Simulation summary

| crystal | system | functional | remark | result |
|---|---|---|---|---|
| adsorbate-free Si(100) with tilted dimers in a p(2×2) arrangement | band of the symmetric C-H stretch of CH3 bonded to C (4 modes per cell) at the reacting site after the step Hf(NEtMe)4 → Hf(NEtMe)3* + NEtMe*, 1.2 nm² per periodic cell | PBEsol | the product may have lower forms | mean bond length ⟨r⟩ of the stretching bonds 1.105 Å |
| β-Si3N4(0001) with 6.0 NH2/nm² and 6.0 NH/nm² | band of the symmetric N-C stretch of CH3 bonded to N (mixed with the rock of CH3 bonded to N; one mode per cell) at the reacting site after the step N-H* + SiMe2(NMe2)2 → N-SiMe2(NMe2)* + HNMe2, 1.5 nm² per periodic cell | PBEsol | the product may have lower forms | mean bond length ⟨r⟩ of the stretching bonds 1.448 Å |
| (2×1)-reconstructed Ge(100) surface with each dimer capped by one OH and one H and all OH on the same side of the row | band of the symmetric C-H stretch of CH3 bonded to C (3 modes per cell) at the reacting site after the step O-H* + Hf(NEtMe)4 → O-Hf(NEtMe)3* + HNEtMe, 1.3 nm² per periodic cell | r2SCAN+rVV10 | the product may have lower forms | mean bond length ⟨r⟩ of the stretching bonds 1.095 Å; Cartesian interatomic force constant along the bond 29.4 eV/Å² |
| hydroxyl-terminated α-Al2O3(0001) (15.3 μ-OH/nm²) | band of the antisymmetric Mo-F stretch of F bonded to Mo (mixed with the bend of OH bonded to two Al; the lower in wavenumber of 2 such; one mode per cell) at the reacting site after the step O-H* + MoF6 → O-MoF5* + HF, 1.4 nm² per periodic cell | rev-vdW-DF2 | the product may have lower forms | mean bond length ⟨r⟩ of the stretching bonds 1.895 Å |
| α-cristobalite SiO2(101) surface with 4.9 single silanol groups per nm² | band of the Si-O stretch of OH bonded to Si (mixed with the motion of the slab's own bonds; the lower in wavenumber of 2 such; one mode per cell) at the reacting site after the step O-H* + SiMe2(NMe2)2 → O-SiMe2(NMe2)* + HNMe2, 1.6 nm² per periodic cell | rev-vdW-DF2 | the product may have lower forms | mean bond length ⟨r⟩ of the stretching bonds 1.646 Å |
| hydroxylated monoclinic HfO2(-111), with 2.3 terminal OH and 2.3 bridging OH per nm² | band of the O-H stretch of OH bonded to Hf (2 modes per cell) at the reacting site before the step Mo(CO)6 → Mo(CO)5* + CO, 1.3 nm² cell | r2SCAN+rVV10 | - | mean bond length ⟨r⟩ of the stretching bonds 0.961 Å; Cartesian interatomic force constant along the bond 49.7 eV/Å² |
| (0001) facet of hexagonal wurtzite ZnO hydroxylated to 5.6 bridging OH sites per nm² | band of the Zn-O stretch of O bonded to Mo and Zn (mixed with the skeletal bend at Mo bonded to Cl and four O; one mode per cell) at the reacting site after the step O-H* + MoO2Cl2 → O-MoO2Cl* + HCl, 1.1 nm² per periodic cell | r2SCAN+rVV10 | the slab has an unscreened polarization field; the product may have lower forms | mean bond length ⟨r⟩ of the stretching bonds 1.976 Å; Cartesian interatomic force constant along the bond 5.0 eV/Å²; relative contribution of the named vibration to the band 38 % |
| clean Ru(0001) | band of the symmetric C-H stretch of CH3 bonded to O (one mode per cell) at the reacting site before the step OMe* + H* → MeOH (earlier: MeOH dissociates at a bond to H), 1.0 nm² per periodic cell | PBEsol | - | mean bond length ⟨r⟩ of the stretching bonds 1.103 Å |